{"compound": "a-SiO2 with 4.1 F atoms/nm²", "system": "etch step (*O)SiF3 + FNO(g) → *ONO + SiF4(g) (FNO breaking the last Si-O back bond; once the site has reacted with 1 HF), Si site with initial Si-F bond lengths of 1.56, 1.57 and 1.57 Å and Si-O of 1.61 Å, cleavage of the 1.61 Å bond, 1.45 nm² surface cell", "method": "r²SCAN+rVV10", "remark": "one patch of a glass that a learned potential made; one site of one small amorphous model; the surface is metastable, as it has a lower form", "ΔZPE‡ (relative to the adsorbed state) [eV]": 0.03, "zero-point energy difference, transition state minus isolated reactants [eV]": 0.05, "ZPE correction to the reactant adsorption energy [eV]": 0.02, "zero-point contribution to ΔE_rxn from separated reactants to separated products [eV]": 0.00}
{"compound": "hydroxylated monoclinic HfO2(-111), with 2.3 terminal OH and 2.3 bridging OH per nm²", "system": "etch step *Hf + *OH + HCl(g) → *Hf-Cl + H2O(g) (HCl turning OH into H2O), 1.31 nm² cell", "method": "r²SCAN+rVV10", "zero-point energy correction to the activation barrier, relative to the adsorbed state [eV]": -0.06, "zero-point contribution to the energy of the transition state above the separated reactants [eV]": 0.01, "zero-point correction to the adsorption energy before reaction [eV]": 0.06}
{"compound": "H-terminated Si(111)", "system": "reaction SiCl4(g) + H* → SiCl3* + HCl(g) (exchange with a surface group; the two bonds swap partners) at a surface Si atom, lateral cell size 1.15 nm²", "method": "r²SCAN+rVV10", "zero-point correction to the barrier height measured from the adsorbed reactants [eV]": -0.09, "zero-point correction to ETS − E(separated reactants) [eV]": -0.08, "zero-point energy correction to the adsorption energy before reaction [eV]": 0.01, "change in zero-point energy from isolated reactants to isolated products [eV]": -0.05}
{"compound": "clean Si(001)-(2×1) with a single substitutional Sn in the top layer, at the nearest equivalent site not directly bonded to the reaction site", "system": "reaction SiH2Cl2(g) → SiHCl2* + H* (dissociative adsorption) at the two atoms of one dimer (bare Si and bare Si), lateral cell area of 2.36 nm²", "method": "r²SCAN+rVV10", "ΔZPE‡ (transition state minus adsorbed state) [eV]": -0.02, "zero-point vibrational contribution to the energy of the activated complex, relative to the separated reactants [eV]": -0.01, "zero-point energy correction to the adsorption energy before reaction [eV]": 0.01, "zero-point vibrational energy (ZPVE) correction to the reaction energy of the product relative to the separated reactants [eV]": 0.02}
{"compound": "fluorinated monoclinic ZrO2(-111), with 18.0 F per nm²", "system": "ligand transfer F* + HI → I* + HF, which hands I to a top Zr atom (originally bonded to 5 F and 3 O), 1.33 nm² cell", "method": "r²SCAN+rVV10", "remark": "the starting site has a lower form; the surface is metastable, as it has a lower form", "zero-point energy correction to the activation barrier, relative to the adsorbed state [eV]": 0.08, "zero-point contribution to the energy of the transition state above the separated reactants [eV]": 0.12, "zero-point correction to the adsorption energy before reaction [eV]": 0.04, "zero-point vibrational energy correction to the overall reaction energy, separated reactants to separated products [eV]": 0.06}
{"compound": "clean Si-terminated Ge(001)-(2×1)", "system": "reaction PH3(g) → PH2* + H* (dissociative adsorption) at the two atoms of one dimer (bare Si and bare Si), lateral cell area of 2.56 nm²", "method": "r²SCAN+rVV10", "ΔZPE‡ (transition state minus adsorbed state) [eV]": -0.10, "zero-point vibrational contribution to the energy of the activated complex, relative to the separated reactants [eV]": 0.00, "zero-point energy correction to the adsorption energy before reaction [eV]": 0.10, "zero-point vibrational energy (ZPVE) correction to the reaction energy of the product relative to the separated reactants [eV]": 0.06}
{"compound": "clean GaAs(001)(2×4)-β2", "system": "reaction Zn(CH3)2(g) → ZnCH3* + CH3* (dissociative adsorption) at the two atoms of one dimer (bare As and bare As), first-layer dimer, supercell area 2.55 nm²", "method": "r²SCAN+rVV10", "ΔZPE‡ (transition state minus adsorbed state) [eV]": -0.02, "zero-point vibrational contribution to the energy of the activated complex, relative to the separated reactants [eV]": 0.01, "zero-point energy correction to the adsorption energy before reaction [eV]": 0.02, "zero-point vibrational energy (ZPVE) correction to the reaction energy of the product relative to the separated reactants [eV]": 0.06}
{"compound": "β-Ga2O3(010) without adsorbates", "system": "reaction Hf(NMe2)4 → Hf(NMe2)3* + NMe2* (dissociative adsorption), lateral cell area of 1.37 nm²", "method": "r²SCAN+rVV10", "remark": "the saddle may be that of another motion", "ΔZPE‡ (transition state minus adsorbed state) [eV]": -0.04, "zero-point vibrational contribution to the energy of the activated complex, relative to the separated reactants [eV]": 0.04}
{"compound": "β-Si3N4(0001) with 6.0 NH2 and 6.0 NH per nm²", "system": "reaction N-H* + MgCp2 → N-Mg(C5H5)* + CpH (first ligand exchange), 1.50 nm² cell", "method": "r²SCAN+rVV10", "ΔZPE‡ (transition state minus adsorbed state) [eV]": -0.11, "zero-point vibrational contribution to the energy of the activated complex, relative to the separated reactants [eV]": -0.11, "zero-point energy correction to the adsorption energy before reaction [eV]": 0.00, "zero-point vibrational energy (ZPVE) correction to the reaction energy between separated reactants and separated products [eV]": -0.06}
{"compound": "Cl-terminated Ge(111)", "system": "reaction PH3(g) + Cl* → PH2* + HCl(g) (exchange with a surface group; the two bonds swap partners) at a surface Ge atom, lateral cell area of 1.25 nm²", "method": "r²SCAN+rVV10", "remark": "the saddle covers only a later part of the step", "ΔZPE‡ (transition state minus adsorbed state) [eV]": -0.02, "zero-point vibrational contribution to the energy of the activated complex, relative to the separated reactants [eV]": 0.00}
{"compound": "otherwise H-covered 4H-SiC(000-1)", "system": "reaction C2H5* → H* + C2H4(g) (β-hydride elimination; the group's β H atom goes to the C atom that bore the alkyl) at two neighbouring top atoms (C-C2H5 and C-H), 0.98 nm² cell", "method": "r²SCAN+rVV10", "zero-point vibrational energy correction to the barrier height [eV]": -0.21, "ZPE correction to the reaction energy, with separated products as the final state [eV]": -0.16}
{"compound": "monolayer h-BN", "system": "reaction HfCl4 → HfCl3* + Cl* (dissociative adsorption), lateral cell size 1.35 nm²", "method": "r²SCAN+rVV10", "remark": "the saddle may be that of another motion", "zero-point correction to the barrier height measured from the adsorbed reactants [eV]": -0.01, "zero-point correction to ETS − E(separated reactants) [eV]": 0.00}
{"compound": "Co(0001) with 1.2 Cl per nm² on its terrace", "system": "etch step *CoCl2 + *Cl → CoCl3(g) (the Co is an adatom, and takes Cl from the terrace), 0.84 nm² cell", "method": "r²SCAN+rVV10", "remark": "the saddle may be that of another motion", "ΔE_ZPE for the activation barrier [eV]": -0.02}
{"compound": "bare (10-10)-oriented GaN substrate", "system": "etch step *Ga + *NH2 + HF(g) → *Ga-F + NH3(g) (HF turning NH2 into NH3; once the site has reacted with 2 HF), 0.99 nm² slab model", "method": "r²SCAN+rVV10", "ΔZPE‡ (relative to the adsorbed state) [eV]": -0.14, "zero-point energy difference, transition state minus isolated reactants [eV]": -0.06, "ZPE correction to the reactant adsorption energy [eV]": 0.08, "zero-point contribution to ΔE_rxn from separated reactants to separated products [eV]": -0.05}